Q: What does r²SCAN+U give for As₂Fe₂H₂O₁₀Pb (space group C2/m)?
A: The electron occupation of the 6s subshell per lead atom is 1.9, the occupied Pb 6s band centre relative to the VBM is -5.16 eV, the electron occupation of the 6p subshell per lead atom is 0.8, the occupied Pb 6p band centre relative to the VBM is -3.32 eV, the electron occupation of the 3d subshell per iron atom is 5.6 and the occupied Fe 3d band centre relative to the VBM is -6.04 eV.

Task: estimate the r2SCAN meta-GGA result for Sc₂Zr (space group Cmcm).
Answer: magnitude of the Zr quadrupole coupling constant 19.0 MHz and highest Zr NQR frequency 5.62 MHz

Q: What does r2SCAN meta-GGA give for Ba₂O₅RbSb (space group Immm)?
A: The ΔEf is -2.32 eV atom⁻¹.

Task: estimate the r2SCAN meta-GGA result for Au₃Cu₄In (space group Pmma).
Answer: real part of the dielectric constant at a wavelength of 633 nm -15 and imaginary part of the dielectric constant at a wavelength of 633 nm 9.0

Q: What does r2SCAN meta-GGA give for Ag₄Al₅ (space group C2/m)?
A: The real part of the dielectric constant at a wavelength of 633 nm is -25 and the imaginary part of the dielectric constant at a wavelength of 633 nm is 17.

Task: estimate the r2SCAN meta-GGA result for La₅Sn (space group Cmmm).
Answer: bulk modulus B0 33 GPa

Q: What does r2SCAN meta-GGA give for Ba₂BiLuO₆ (space group R3̄)?
A: The density is 8.09 g/cm³.

Task: estimate the r²SCAN+rVV10 result for C₁₀H₄AgN₂S₈ (space group Pnnm).
Answer: C–H nearest-neighbor distance 1.09 angstrom, C–N nearest-neighbor distance 1.17 angstrom, nearest-neighbour C–C distance 1.36 angstrom, C–S nearest-neighbor distance 1.72 angstrom and Ag–C nearest-neighbor distance 2.05 angstrom

Q: What does r²SCAN+rVV10 give for KNp2Se6 (space group Immm)?
A: The imaginary part of the dielectric constant due to interband transitions at 3 eV is 3.7 and the imaginary part of the dielectric constant due to interband transitions at 5 eV is 6.1.

Task: estimate the r2SCAN meta-GGA result for In₄MgSn₄ (space group I4/mmm).
Answer: Mg–Sn nearest-neighbor distance 3.20 angstrom and In–Sn nearest-neighbor distance 3.27 angstrom

Q: What does r2SCAN meta-GGA give for HfFeIrIn (space group F-43m)?
A: The d ln M/d ln V is 1.23 and the bulk modulus under hydrostatic loading is 163 GPa.

Task: estimate the r2SCAN meta-GGA result for MoNb (space group Cmmm).
Answer: elastic shear modulus 71.7 GPa, Young's modulus 194 GPa, Poisson ratio (ν) 0.36, density 9.41 g/cm³, bulk modulus under hydrostatic loading 224 GPa and universal anisotropy factor AU 1.2

Task: estimate the r2SCAN meta-GGA result for B₂FeHf (space group Pnma).
Answer: unsigned on-site spin magnetic moment (Fe, w/ SOC) 1.78 μ_B and net spin moment μS from a spin-orbit calculation 1.79 μB per formula unit

Task: estimate the r²SCAN+SOC result for ordered Na₀.₅Li₀.₅CdF₃ (space group R3).
Answer: r²SCAN bandgap including SOC 4.35 eV

Task: estimate the r2SCAN meta-GGA result for O₅Sc₂Sr₂ (space group P4/mmm).
Answer: me* in the ab plane 0.89 m₀ and electron effective mass along the c axis 0.65 m₀

Task: estimate the r2SCAN meta-GGA result for Ni₃Si₅Zn (space group C2/c).
Answer: Ni 3d projected DOS at the Fermi level (states/eV per Ni atom) 0.15, Zn 3d projected DOS at the Fermi level (states/eV per Zn atom) 0.013 and Si 3p projected DOS at the Fermi level (states/eV per Si atom) 0.20

Q: What does r²SCAN+U give for Sr2VF6 (space group P21/c)?
A: The magnitude of the V quadrupole coupling constant is 1.97 MHz and the highest V NQR frequency is 0.404 MHz.

Task: estimate the r2SCAN meta-GGA result for Ba₄Cu₃Zn (space group Pmm2).
Answer: calculated band-gap energy 0.00 eV

Q: What does r2SCAN meta-GGA give for Pt₁₂TiY₃ (space group P4/mmm)?
A: The ρλ product along the least favorable axis is 26.1 ×10⁻¹⁶ Ω m².

Task: estimate the r²SCAN+rVV10 result for Bi₃SbTe₄Y₈ (space group R3̄m).
Answer: absorption cross section per unit volume of a small sphere in water from 400 to 700 nm 11 μm²/μm³ and absorption cross section per unit volume of a small sphere in water from 700 to 1350 nm 16 μm²/μm³

Q: What does r2SCAN meta-GGA give for BiO₆SnSr₂ (space group P2₁/c)?
A: The density is 6.88 g/cm³.

Task: estimate the r2SCAN meta-GGA result for the 121Sb Mössbauer spectrum of F₆SbSn (space group Fm3̄m).
Answer: antimony isomer shift referenced to InSb -11.27 mm/s and eQV_zz(Sb) 0.00 mm/s

Task: estimate the r2SCAN meta-GGA result for Ta₂TiW₈ (space group C2/m).
Answer: ΔEf -0.07 eV atom⁻¹

Task: estimate the r2SCAN meta-GGA result for YNiSn2 (space group Immm).
Answer: imaginary part of the dielectric constant due to interband transitions at 0.5 eV 37, imaginary part of the dielectric constant due to interband transitions at 0.75 eV 22, imaginary part of the dielectric constant due to interband transitions at 1 eV 24, imaginary part of the dielectric constant due to interband transitions at 1.25 eV 25, imaginary part of the dielectric constant due to interband transitions at 1.5 eV 21 and imaginary part of the dielectric constant due to interband transitions at 2 eV 22